At the r2SCAN-D4//ωB97X-D3(BJ) level, the electron-induced loss of a singly charged chlorine cation from gas-phase PtCl(CO) leaving neutral Pt(CO) and 2 free electrons (remark: not checked against measurements) shows a minimum energy thermochemically required for the reaction at 0 K of 16.20 eV. At the CCSD(T)//ωB97X-D3(BJ) level, the gas-phase dissociative ionization e⁻ + SiHCl2 → SiCl2⁺ + H + 2 e⁻ (remark: not checked against measurements) shows a minimum energy thermochemically required for the reaction at 0 K of 11.61 eV. At the B2GP-PLYP-D3(BJ)//ωB97X-D3(BJ) level, the gas-phase dissociative ionization e⁻ + Zr(NEtMe) → Zr⁺ + NEtMe + 2 e⁻ (remark: not checked against measurements; a ground state's spin is unsure; an atom's spin-orbit lowering may be too small) shows a minimum energy thermochemically required for the reaction at 0 K of 10.03 eV. At the ωB97M-V//ωB97X-D3(BJ) level, the electron-induced fragmentation of a free Al(CF₃) molecule into a singly charged aluminum cation, neutral CF₃ and 2 outgoing electrons (remark: not checked against measurements) shows a minimum energy thermochemically required for the reaction at 0 K of 8.87 eV. At the PBE0-D3(BJ)//ωB97X-D3(BJ) level, the electron-induced loss of a singly charged chlorine cation from gas-phase RuOCl₂ leaving neutral RuOCl and 2 free electrons (remark: not checked against measurements; a ground state's spin is unsure) shows a minimum energy thermochemically required for the reaction at 0 K of 16.43 eV. At the PBE0-D3(BJ)//ωB97X-D3(BJ) level, the gas-phase ion-pair formation e⁻ + AlH(nPr) → Al(nPr)⁺ + H⁻ + e⁻ (remark: not checked against measurements) shows a minimum energy thermochemically required for the reaction at 0 K of 8.65 eV. According to CCSD(T)//ωB97X-D3(BJ), the gas-phase dissociative ionization e⁻ + HfMeF2 → HfF2 + CH3⁺ + 2 e⁻ (remark: not checked against measurements; the spin-orbit correction may lower a closed shell slightly too much) has a minimum energy thermochemically required for the reaction at 0 K of 12.62 eV. At the ωB97M-V//ωB97X-D3(BJ) level, the gas-phase ion-pair formation e⁻ + PhOMe → OPh⁻ + CH3⁺ + e⁻ (parent molecule: anisole) (remark: not checked against measurements) shows a minimum energy thermochemically required for the reaction at 0 K of 10.27 eV.